DFT results

DFT-PBEsol gives a chromium substitutional on iron in hexagonal FePd₃ (space group P6₃/mmc) (1 in 6) a lattice constant a of 5.442 Å, a lattice constant c of 4.382 Å, an average bond length at the dopant site (12 nearest neighbors) of 2.709 Å and an atomic volume change ΔΩ/Ω0 of 0.280 %.
DFT (r2SCAN) gives orthorhombic Ba₂AuCu (space group Pmc2₁) a lattice constant a of 4.711 Å, a b-axis length of 6.463 Å and a lattice constant c of 8.630 Å.
DFT (r2SCAN) gives an iron substitutional on nickel in cubic YNi₄In (space group F-43m) (1 in 16) a lattice constant a of 7.012 Å, an average bond length at the dopant site (6 nearest neighbors) of 2.439 Å and an atomic volume change ΔΩ/Ω0 of 0.979 %.
DFT (r2SCAN) gives Zr2Ni2Si3 (space group P21/m) a lattice constant a of 3.863 Å, a b-axis length of 6.412 Å and a lattice constant c of 8.505 Å.